Computed values

- Ga dangling bond with three N back-bonds plus an added H atom near the interface between Si<sub>3</sub>N<sub>4</sub> and the polar faces of GaN, Ga-face GaN(0001)/Si<sub>3</sub>N<sub>4</sub>, interface no. 1, 0.6 Å on the GaN side: HSE (remark: one site in one model; the passivant doesn't stay bonded at the defect; the defect moves or rebonds away from this site) total spin magnetization in charge state -2 0.00 μB
- hydroxylated w-ZnO(0001) with a bridging OH coverage of 5.6 nm⁻², surface O atom (bonded to Zn, and to Si of the adsorbate; accepting an H bond from O; 0.6 Å above the adsorbate-free surface's top heavy atom) beside reacted trisilylamine (split into H8NSi3 (on O and Zn) and H (on Zn)), surface coverage 0.92 nm⁻²: r²SCAN+rVV10 (remark: the slab has an unscreened polarization field; other products may be lower) O-Zn bond distance 1.95 Å, oxygen–silicon bond distance to the adsorbate 1.60 Å, length of the hydrogen bond accepted from oxygen, measured between H and the acceptor 1.56 Å
- gas-phase oxidative addition Rh(C2H4)Cp + Cl2 → Rh(C2H4)CpCl2: ωB97X-D3(BJ) Hirshfeld charge at the Rh center of the product 0.42 e
- CH<sub>3</sub>CHCHC adsorbate on Al/Cu-terminated θ-phase CuAl<sub>2</sub>(101): rev-vdW-DF2 smallest bond length between C of the adsorbate and Al of the surface 2.00 Å, smallest bond length between C of the adsorbate and Cu of the surface 2.06 Å, longest C-C bond length in the adsorbate 1.53 Å, length of the longest C-H bond within the adsorbed species 1.11 Å
- the reaction tmeda* → CH3N(CH2)CH2CH2N(CH3)CH3* + H* on Al-terminated NiAl(100), tmeda: tetramethylethylenediamine: RPBE//rev-vdW-DF2 forward barrier E<sub>a</sub>,fwd, referenced to the adsorbed reactant 1.35 eV, energy of the activated complex relative to the reactant in the gas phase 1.18 eV
- pristine C54 TiSi<sub>2</sub>(001), Cl atom (bonded to Ti of the surface; one of 3 alike) of reacted WCl6 (split into Cl3W (on Si and Ti) and 3 × Cl (on Ti)), surface coverage 0.64 nm⁻²: r²SCAN ΔSCF on r²SCAN+rVV10 geometries (remark: its lab check passed, but had no case like this; the thin slab distorts; the surface is metastable, as it has a lower form; other products may be lower) Cl 2p3/2 core-level binding energy (CLBE, Fermi-level reference, aligned to one measured peak) 197.86 eV
- non-crystalline SiOCN with 11 atom % H (represented by Si<sub>40</sub>O<sub>40</sub>N<sub>18</sub>C<sub>10</sub>H<sub>14</sub>), reaction Si-C + H2S → Si-SH + H-C of one molecule with one Si-C bond, at one 1.86 Å bond picked as typical, with the attacked Si bonded to 2 O, 1 N and 1 C, and the leaving C to 2 H and 2 Si at angles of 109°, 110° and 112° to the bond, with the molecule beside it, before it reacts: r²SCAN+rVV10 (remark: the glass is a bond-switching model) Si(attacked)–C(leaving) distance 1.86 Å, d(Si–S) between the attacked atom and the S from the molecule 3.95 Å, separation of the migrating hydrogen from the molecule-derived sulfur 1.34 Å, interatomic distance between the departing C and the migrating H 5.80 Å
- Si(100)-(2×1), with one H on each dimer atom, band of the C-C stretch of CH3 bonded to C (mixed with the C-C stretch of CH bonded to two C; the higher in wavenumber of 2 such; 2 modes per cell) at the reacting site after the step Si-H* + Ir(acac)3 → Si-Ir(acac)2* + Hacac, 1.2 nm² cell: r²SCAN+rVV10 (remark: the product may have lower forms) average length of the stretching bonds 1.499 Å, Cartesian force constant of the bonded pair projected onto the bond axis 19.4 eV/Å², fraction of the band's vibrational character from the assigned motion 47 %
- added helium atom in amorphous Ti<sub>42</sub>Si<sub>8</sub>N<sub>50</sub>, in one cell, at the most stable site, with nearby atoms Ti 2.34, N 2.48, N 2.56, N 2.57, Ti 2.57, N 2.69 Å away, without zero-point energy: PBEsol on rescaled r²SCAN geometries (remark: not checked against measurements; a learned potential made the glass) ΔE<sub>sol</sub>,min per atom (He gas reference) 0.43 eV
- Ag monomer on Pt(100): RPBE (remark: the same calculation in r2SCAN+rVV10 missed its lab check on barriers) minimum activation energy for surface diffusion by hopping 0.419 eV, E<sub>a</sub> (exchange mechanism, adatom with surface atom) 0.786 eV
- P diffusion in bulk bcc Mo: r²SCAN (remark: this method missed its lab check) migration energy of the substitutional phosphorus–molybdenum vacancy complex 1.37 eV, migration barrier of the P interstitial or interstitialcy 0.38 eV
- bare Nb(110) following oxygen adsorption, 26.1 × 10¹⁴ cm⁻² O added, surface unit cell of 0.92 nm²: r²SCAN+rVV10 (remark: a rebuilt layer, which a real surface needn't reach; this method missed its lab check on level shifts) φ 4.73 eV, ΔΦ relative to the unmodified surface 0.04 eV